r2SCAN+rVV10 shifted to the HSE06 gap predicts that C3H5N9O3 (space group P21) has a refractive index at 589 nm (at 27° from a) of 1.67, a refractive index at 589 nm (at 15° from c) of 1.78 and a refractive index at 589 nm (along b) of 1.82.

r²SCAN gives ZnNi2ScY (space group Imm2) a nearest neighbours (Ni–Ni) of 2.41 Å, a nearest neighbours (Ni–Zn) of 2.51 Å, a nearest neighbours (Sc–Ni) of 2.70 Å and a nearest neighbours (Y–Ni) of 2.72 Å.